Simulation summary

r²SCAN run on Hf3Ti (P63/mmc) finished: average Bader volume of Hf = 23.1 Å3, average Bader volume of Ti = 15.2 Å3
r²SCAN run on ordered Sr1.5Ca3.5Au2 (C2/m) finished: average Bader volume of Sr = 25.2 Å3, average Bader volume of Ca = 21.8 Å3, average Bader volume of Au = 58.3 Å3
r²SCAN run on Sr2Pd6Bi (C2/m) finished: average Bader volume of Sr = 18.1 Å3, average Bader volume of Pd = 21.1 Å3, average Bader volume of Bi = 24.1 Å3
r²SCAN run on La-Mg-Al compound La2MgAl7 (P-4m2) finished: average Bader volume of La = 24.5 Å3, average Bader volume of Mg = 7.0 Å3, average Bader volume of Al = 23.2 Å3
r²SCAN run on Mg-Ag-Ga compound Mg4Ag3Ga4 (C2/m) finished: average Bader volume of Mg = 6.7 Å3, average Bader volume of Ag = 26.7 Å3, average Bader volume of Ga = 23.1 Å3
r²SCAN run on Sc-Mg-Ir-In compound Sc5Mg2Ir2In (P4/mbm) finished: average Bader volume of Sc = 13.4 Å3, average Bader volume of Mg = 18.1 Å3, average Bader volume of Ir = 39.6 Å3, average Bader volume of In = 39.9 Å3
r²SCAN run on La4Ir (Cmce) finished: average Bader volume of La = 36.0 Å3, average Bader volume of Ir = 36.4 Å3
r²SCAN run on Pt-In compound Pt3In7 (Im-3m) finished: average Bader volume of Pt = 23.7 Å3, average Bader volume of In = 20.5 Å3